Crystal, Space group, Case, experiment, Theory, Remark, Specific surface energy [J/m²]
Ta2AsP (100) surface, "Imm2, #44", thickness t = 8.4 Å, -, PET-OMat-S (machine-learned potential), -, 2.32
GaInP2 (11-20) surface, "P3m1, #156", thickness t = 8.0 Å, -, r2SCAN, doubtful: it includes the strain energy of another functional's geometry, 0.64
trigonal Te, P3121, "(0001) surface, 6.0 Å film", -, CHGNet 0.3.0+D3(BJ) (machine-learned potential), -, 0.35
AlCuNi (110) surface, "F-43m, #216", thickness t = 7.9 Å, -, PET-OMat-S (machine-learned potential), -, 1.26
GaInAsSb (100) surface, "Pmm2, #25", thickness t = 10.9 Å, -, PBE, -, 0.35
Mo2W3 (100) surface, "C2/m, #12", thickness t = 19.2 Å, -, rev-vdW-DF2, doubtful: it includes the strain energy of another functional's geometry, 3.73
MgZnO2, R-3m, "(10-10) surface, 4.4 Å film", -, PBE, -, 1.71
AuCu3-type In3Y (111) surface, "Pm-3m, #221", thickness t = 5.4 Å, -, r2SCAN, doubtful: it includes the strain energy of another functional's geometry, 0.79
Bh CoPt, P-6m2, "(11-20) surface, 8.0 Å film", -, PBE, doubtful: it includes the strain energy of another functional's geometry, 2.38
polar orthorhombic ZrO2 (100) surface, -, thickness t = 10.5 Å, "ZrO2 (monoclinic, P21/c): mean surface energy = 2.9 J/m² (surface enthalpy, hydrated surface, averaged over facets, calorimetry on nanoparticles)", LDA, doubtful: it includes the strain energy of another functional's geometry, 1.68
Ni2SbTe2 (11-20) surface, "P63/mmc, #194", thickness t = 5.8 Å, -, MACE-MPA-0 (machine-learned potential), -, 0.75
TiSiC2, R3m, "(11-20) surface, 4.8 Å film", -, PBEsol, -, 2.27
PtZrSi (001) surface, "Pnma, #62", thickness t = 7.6 Å, -, PW91, doubtful: it includes the strain energy of another functional's geometry, 2.36
HfO2 (100) surface, "P42/nmc, #137", thickness t = 3.6 Å, -, SevenNet-0 (machine-learned potential), -, 0.89
CuBiSeO (100) surface, "P4/nmm, #129", thickness t = 5.8 Å, -, LDA, -, 0.73
WGe2 (001) surface, "I4/mmm, #139", thickness t = 16.6 Å, -, PET-OMat-S (machine-learned potential), -, 1.30